First-principles data

CoFeAm2O6 (space group P21/c) by r2SCAN+U -> electrons per atom (filled shells, Co 3d) 7.1, band centre from the valence band top (filled shells, Co 3d) -3.97 eV, electrons per atom (filled shells, Fe 3d) 5.7, band centre from the valence band top (filled shells, Fe 3d) -7.04 eV, electrons per atom (filled shells, Am 6d) 1.2, band centre from the valence band top (filled shells, Am 6d) -4.93 eV
Y5BTe4 (space group I4) by r2SCAN+rVV10 -> plasma frequency 3.23 eV, rms Fermi velocity 5.30 ×10⁵ m/s, resistivity times mean free path 25.4 ×10⁻¹⁶ Ω m², lowest plasma frequency 2.96 eV, highest plasma frequency 3.70 eV, resistivity times mean free path along best axis 20.4 ×10⁻¹⁶ Ω m²
Ac$_{2}$PbAt$_{2}$ (space group R$\bar{3}$m) by r2SCAN+rVV10 -> field gradient Vzz (Ac) 3.04 ×10²¹ V/m², field gradient's asymmetry (Ac) 0.00, field gradient Vzz (Pb) 2.14 ×10²¹ V/m², field gradient's asymmetry (Pb) 0.00, field gradient Vzz (At) -2.41 ×10²¹ V/m², field gradient's asymmetry (At) 0.00
Cs$_{2}$OsF$_{6}$ (space group P$\bar{3}$m1) by HSE -> theoretical least direct gap 2.33 eV
PbCd3(CO3)4 (space group R32) by r2SCAN shifted to the HSE06 gap -> refractive index at 589 nm (across c) 1.88, refractive index at 589 nm (along c) 1.68
KHoBeF$_{6}$ (space group P2$_{1}$/m) by r2SCAN shifted to the HSE06 gap (remark: 4f levels left out) -> onset of direct absorption at 1 per μm 10.10 eV, theoretical onset above band gap 0.24 eV, onset of direct absorption at 10 per μm 10.87 eV, direct absorption at 589 nm 0.00 per μm, efficiency of an ideal solar cell 0.5 μm thick by direct absorption 0.0 %
Zr$_{6}$NbIn$_{5}$ (space group Cmmm) by r²SCAN -> mean interband ε2 from 800 to 2500 nm 37
LiTlMnBr$_{4}$ (space group I$\bar{4}$) by r2SCAN+U+rVV10 -> electron effective mass 12.00 m_e
Na3SbSe3 (space group P213) by r2SCAN+rVV10 -> energy above hull 0.0 meV/atom, cohesive energy 3.03 eV/atom, density 4.00 g/cm³, formation energy with spin-orbit coupling -0.985 eV/atom
Fr$_{2}$PuF$_{6}$ (space group P$\bar{3}$m1) by r2SCAN shifted to the HSE06 gap -> onset of direct absorption at 1 per μm 6.90 eV, theoretical onset above band gap 2.92 eV, onset of direct absorption at 10 per μm 7.30 eV, direct absorption at 589 nm 0.00 per μm, efficiency of an ideal solar cell 0.5 μm thick by direct absorption 0.0 %
LaPt3Ga2 (space group P6/mmm) by r²SCAN -> shear modulus 74.0 GPa, Young's modulus 192 GPa, Poisson ratio 0.30, density 13.1 g/cm³, hydrostatic bulk modulus 159 GPa, universal anisotropy index 0.13
Y$_{2}$PdPt$_{3}$Ge$_{4}$ (space group P$\bar{4}$m2) by r²SCAN -> mean Bader charge (Y) 1.82 e, mean Bader charge (Pd) -0.58 e, mean Bader charge (Pt) -1.33 e, mean Bader charge (Ge) 0.24 e